First-principles data

MnYCsBr<sub>6</sub> (11-20) surface [P312], 10.5 Å thick film | HSE06 hybrid DFT | mean distance to the closest neighbouring atom 2.753 Å | slab thickness d between the centres of the outermost atoms 10.85 Å | smallest interatomic separation 2.450 Å
AlZnAuSc, film with its surfaces parallel to the (110) planes, about 9 Å thick, with mercury in place of the outermost zinc | DFT (PBEsol) | mean distance to the closest neighbouring atom 2.709 Å | vertical distance between the top and bottom atoms 8.339 Å | separation between a replacement atom and the closest atom in the rest of the thin film 2.812 Å
SnIn<sub>2</sub>ZnSr (100) surface [I4mm], 4.7 Å thick film | r2SCAN meta-GGA | mean distance to the closest neighbouring atom 2.946 Å | slab thickness d between the centres of the outermost atoms 2.814 Å | smallest interatomic separation 2.789 Å
RhMo<sub>4</sub>V<sub>5</sub> (110) surface [P4/mmm], 6.4 Å thick film | r2SCAN meta-GGA | mean distance to the closest neighbouring atom 2.558 Å | slab thickness d between the centres of the outermost atoms 4.355 Å | smallest interatomic separation 2.475 Å
BiZrHfSb, film with its surfaces parallel to the (11-20) planes, about 10 Å thick, with arsenic in place of the outermost bismuth | DFT (PBEsol) | mean distance to the closest neighbouring atom 2.757 Å | vertical distance between the top and bottom atoms 8.716 Å | separation between a replacement atom and the closest atom in the rest of the thin film 2.652 Å
AlAgS<sub>2</sub> (010) surface [Pna2<sub>1</sub>], 3.9 Å thick film | HSE06 hybrid DFT | mean distance to the closest neighbouring atom 2.241 Å | slab thickness d between the centres of the outermost atoms 3.160 Å | smallest interatomic separation 2.154 Å
orthorhombic ZrCaO<sub>3</sub> (001) surface, 11.1 Å thick film | HSE06 hybrid DFT | mean distance to the closest neighbouring atom 2.085 Å | slab thickness d between the centres of the outermost atoms 10.03 Å | smallest interatomic separation 1.927 Å
Al<sub>8</sub>Cr (001) surface [I4/mmm], 7.8 Å thick film | r2SCAN meta-GGA | mean distance to the closest neighbouring atom 2.763 Å | slab thickness d between the centres of the outermost atoms 6.026 Å | smallest interatomic separation 2.719 Å
Ga<sub>2</sub>CuPt<sub>4</sub>La (11-20) surface [R-3m], 8.5 Å thick film | r2SCAN meta-GGA | mean distance to the closest neighbouring atom 2.598 Å | slab thickness d between the centres of the outermost atoms 6.573 Å | smallest interatomic separation 2.486 Å
Al<sub>3</sub>Sc<sub>5</sub> (100) surface [I4/mmm], 8.7 Å thick film | r2SCAN meta-GGA | mean distance to the closest neighbouring atom 2.917 Å | slab thickness d between the centres of the outermost atoms 6.668 Å | smallest interatomic separation 2.893 Å
Cd<sub>3</sub>Mg<sub>2</sub>Te<sub>5</sub> (11-20) surface [R3m], 9.2 Å thick film | r2SCAN meta-GGA | mean distance to the closest neighbouring atom 2.767 Å | slab thickness d between the centres of the outermost atoms 7.459 Å | smallest interatomic separation 2.737 Å
CuAg<sub>9</sub> (110) surface [P4/m], 4.5 Å thick film | r2SCAN meta-GGA | mean distance to the closest neighbouring atom 2.733 Å | slab thickness d between the centres of the outermost atoms 3.475 Å | smallest interatomic separation 2.656 Å
Mo<sub>5</sub>V<sub>6</sub>Ti (010) surface [Cmmm], 12.9 Å thick film | r2SCAN meta-GGA | mean distance to the closest neighbouring atom 2.582 Å | slab thickness d between the centres of the outermost atoms 10.80 Å | smallest interatomic separation 2.535 Å
Ga<sub>4</sub>Ca<sub>3</sub>Si<sub>2</sub>, film with its surfaces parallel to the (110) planes, around 8 Å in thickness, indices relative to the ordered structure's axes, outermost Ca exchanged for Sr | DFT (PBEsol) | mean distance to the closest neighbouring atom 2.623 Å | vertical distance between the top and bottom atoms 6.928 Å | separation between a replacement atom and the closest atom in the rest of the thin film 3.084 Å
WTaSi (010) surface [Ima2], 12.0 Å thick film | r2SCAN meta-GGA | mean distance to the closest neighbouring atom 2.542 Å | slab thickness d between the centres of the outermost atoms 10.58 Å | smallest interatomic separation 2.415 Å
HfTiBi [Pnma], (100) surface, 10.9 Å film | r2SCAN meta-GGA | mean distance to the closest neighbouring atom 2.801 Å | slab thickness d between the centres of the outermost atoms 9.370 Å | smallest interatomic separation 2.642 Å